First-principles data

Formula & Space group & System & Functional & Remark & Result \\
\hline
MgF2 & P42/mnm & rutile-type structure, in shear on (001) along [010], other stresses relaxed & r2SCAN & - & strain normal to the shear plane at 21% shear strain -0.8 %; strain normal to the shear plane at 24.5% shear strain -1.1 %; strain normal to the shear plane at 28% shear strain -1.4 %; strain normal to the shear plane at 31.5% shear strain -1.9 %; strain normal to the shear plane at 33.2% shear strain -2.4 %; strain normal to the shear plane at 35% shear strain -3.1 % \\
hafnium(IV) oxide & Pca2$_{1}$ & polar orthorhombic phase (b < c < a), resolved shear on (110) in [001], other stresses zero & r2SCAN & - & strain normal to the shear plane at 1.4% shear strain 0.0 %; strain normal to the shear plane at 3.5% shear strain 0.0 %; strain normal to the shear plane at 5.2% shear strain 0.0 %; strain normal to the shear plane at 6.1% shear strain 0.1 %; strain normal to the shear plane at 7% shear strain 0.1 %; strain normal to the shear plane at 8.8% shear strain 0.2 % \\
cadmium(II) selenide & P6$_{3}$mc & wurtzite, (0001)[2-1-10] shear, all other stress components relaxed & r2SCAN & - & strain normal to the shear plane at 21% shear strain -0.3 %; strain normal to the shear plane at 24.5% shear strain -0.6 %; strain normal to the shear plane at 28% shear strain -0.9 %; strain normal to the shear plane at 31.5% shear strain -1.4 % \\
tungsten monocarbide & P-6m2 & WC prototype, fully relaxed shear in the (0001)[2-1-10] slip system & r2SCAN & past the first instability in r2SCAN & strain normal to the shear plane at 17.5% shear strain 0.9 %; strain normal to the shear plane at 21% shear strain 1.2 %; strain normal to the shear plane at 24.5% shear strain 1.4 %; strain normal to the shear plane at 26.2% shear strain 1.5 %; strain normal to the shear plane at 28% shear strain 1.6 % \\
BaTiO3 & P4mm & tetragonal perovskite structure, in shear on (010) along [101], other stresses relaxed & r2SCAN & in r2SCAN the structure is unstable, or nearly so, even before it's strained; the structure may change to another form before the highest stress & strain normal to the shear plane at 15.8% shear strain 13.2 %; strain normal to the shear plane at 17.5% shear strain 16.0 %; strain normal to the shear plane at 19.2% shear strain 19.4 %; strain normal to the shear plane at 21% shear strain 22.5 %; strain normal to the shear plane at 24.5% shear strain 27.2 %; strain normal to the shear plane at 28% shear strain 30.4 % \\
niobium trialuminide & I4/mmm & D0₂₂, isotropic in-plane tension of (110), free to relax along the normal & r2SCAN & - & perpendicular strain ε$_{⊥}$ at an in-plane biaxial strain of 0.8% -0.2 %; perpendicular strain ε$_{⊥}$ at an in-plane biaxial strain of 2% -0.5 %; perpendicular strain ε$_{⊥}$ at an in-plane biaxial strain of 4% -0.9 %; perpendicular strain ε$_{⊥}$ at an in-plane biaxial strain of 6% -1.2 %; perpendicular strain ε$_{⊥}$ at an in-plane biaxial strain of 8% -1.6 %; perpendicular strain ε$_{⊥}$ at an in-plane biaxial strain of 10% -1.9 % \\
carborundum & P6$_{3}$mc & wurtzite, (0001)[1-100] shear, all other stress components relaxed & r2SCAN & - & strain normal to the shear plane at 21% shear strain 0.4 %; strain normal to the shear plane at 24.5% shear strain 0.5 %; strain normal to the shear plane at 28% shear strain 0.5 %; strain normal to the shear plane at 31.5% shear strain 0.6 %; strain normal to the shear plane at 33.2% shear strain 0.7 %; strain normal to the shear plane at 35% shear strain 0.7 % \\
aluminium nitride & P6$_{3}$mc & ordered alloy formed by replacing 1 out of every 2 Al atoms with B, wurtzite-type AlBN$_{2}$, charge-neutral Cm cell, B ordered in full (0001) layers, (10-10)[-12-10] shear with the remaining stresses relaxed to zero & r2SCAN & the cell distorts with no load, and only one orientation of that was followed; B has broken a bond, so the cell is no longer wurtzite & strain normal to the shear plane at 1.4% shear strain 0.6 %; strain normal to the shear plane at 3.5% shear strain 1.4 %; strain normal to the shear plane at 7% shear strain 2.6 %; strain normal to the shear plane at 10.5% shear strain 3.8 %; strain normal to the shear plane at 12.2% shear strain 4.4 %; strain normal to the shear plane at 14% shear strain 4.9 % \\